DFT results

1. SnGeBi$_2$Sb$_2$Te$_8$ (C2/m): DFT (r2SCAN) ΔE$_f$ -0.01 eV atom⁻¹
2. ThB$_{12}$ (Fm-3m): DFT (r2SCAN) D(E) averaged from about 0.4 eV below to about 0.4 eV above E$_F$ 0.123 states/eV per atom
3. Ir, (001) film, about 10 Å thick: DFT-PBE D(E) averaged from about 0.2 eV below to about 0.2 eV above E$_F$ 1.010 states/eV per atom
4. WTaSe$_4$ (P-6m2), neutral Se-on-W antisite defect (SeW), vs. pure elements, 24 atoms/cell: PET-MAD-S 1.6 (machine-learned potential) (remark: doubtful: it includes the strain energy of another functional's geometry) E$_f$ 4.39 eV